Simulation summary

[HSE06 hybrid DFT] Ti3Ta4SiC4 [P3m1], Hf substituting for Ta (site 1 of 4), 1 in 16: DOS near EF (about ±0.4 eV) = 0.326 states/eV per atom
[DFT (PBEsol)] Zr4N5 [I4/m], (100) facet, 7.2 Å thick: work function Φ = 2.3 eV
[DFT-LDA] kotulskite (PdTe) [P63/mmc], (11-20) surface, 12.5 Å film (remark: doubtful: it includes the strain energy of another functional's geometry): surface energy γ = 0.7 J/m²
[r2SCAN+SOC] In4GaAs4Sb [I-4m2], (100) surface, 8.6 Å film (remark: doubtful: it includes the strain energy of another functional's geometry): surface energy γ = 0.5 J/m²
[r2SCAN+SOC] Ti5Se4 [I4/m]: DOS near EF (about ±0.4 eV) = 0.744 states/eV per atom
[HISS] FePd3Cu [Cmcm], (100) surface, 7.8 Å film (remark: doubtful: it includes the strain energy of another functional's geometry): surface energy γ = 1.4 J/m²
[AM05] Au7AgIn2Sn2 [C2/m], Bi substituting for Sn, 1 in 4 (remark: doubtful: it includes the strain energy of another functional's geometry): substitution energy = 0.3 eV
[DFT-LDA] MoCu4 [I4/mmm], (110) facet, 5.4 Å thick (remark: doubtful: it includes the strain energy of another functional's geometry): surface energy γ = 2.8 J/m²
[PBEsol+DMFT] CrAl8 [I4/mmm], (001) facet, 3.9 Å thick: theoretical energy band gap = 0.0 eV
[DFT (PBEsol)] ordered CdSe0.5Te0.5 [I-42d], (110) facet, 4.4 Å thick: electron affinity χ = 3.6 eV
[r2SCAN+rVV10] indium vanadate-V, substitutional Ni impurity at the In site, 1 in every 4 substituted: substitution energy = 3.1 eV
[DFT (PBEsol)] HgSn3SbP [P21/m]: smallest interatomic separation = 2.631 Å
[rVV10] AsP [P3m1], sheet, layer number N = 1 (remark: doubtful): electron affinity χ = 4.3 eV
[r2SCAN+SOC] L12 TiRh3, substitutional Au impurity at the Rh site, 1 in every 24 substituted: substitution energy = 0.2 eV
[r2SCAN meta-GGA] Rh5Zn4Si [P4/mmm], (110) surface, 6.2 Å film: theoretical energy band gap = 0.0 eV
[HSE06 hybrid DFT] Li2MgRuO4 [P2/m], neutral missing O atom (next to 3 Li, 1 Mg and 2 Ru), vs. pure elements, 32 atoms/cell (remark: doubtful: it includes the strain energy of another functional's geometry): defect formation energy = 4.3 eV
[optB86b-vdW] W2Ga2Al7 [C2/m], (010) facet, 12.2 Å thick: DOS near EF (about ±0.2 eV) = 0.524 states/eV per atom
[MACE-MPA-0 (machine-learned potential)] Bi2OS2 [Cmc2_1] (remark: doubtful: it relaxed to a cell whose proportions differ from the given one's by over 8%): mean atomic volume = 24 Å³/atom
[HSE06 hybrid DFT] CaMgAl [C2/m]: DOS near EF (about ±0.4 eV) = 0.445 states/eV per atom
[v2-sregTM] LaBi3, (100) film, about 9 Å thick ({110} on the underlying tetragonal axes), with Pb for the outermost Bi (remark: doubtful): DOS near EF (about ±0.2 eV) = 0.684 states/eV per atom
[rVV10] Ti3VTe8 [R-3m], sheet, 2-layer stack: theoretical energy band gap = 0.0 eV
[rev-vdW-DF2] RbH2SeI [Pmma]: VRH shear modulus G = 3.02 GPa, isotropic Young's modulus in the Voigt–Reuss–Hill (VRH) scheme = 7.81 GPa, Poisson's ratio (Hill) = 0.294
[WC] Sc4Ti4Si3Ge [I4mm]: DOS near EF (about ±0.4 eV) = 0.922 states/eV per atom
[SCAN+rVV10] Y2Rh3Si [R-3m], neutral interstitial B atom, vs. pure elements, 24 atoms/cell (remark: doubtful: it includes the strain energy of another functional's geometry): defect formation energy = 1.2 eV